Σ3 [1-10] asymmetric tilt grain boundary with boundary planes (77-8) and (-1-14) in bcc Mo / r2SCAN / r$_{void}$,max (void center to nearest nucleus): 2.08 angstrom
(10-14) twin boundary in corundum Al2O3 / r2SCAN / r$_{void}$,max (void center to nearest nucleus): 1.94 angstrom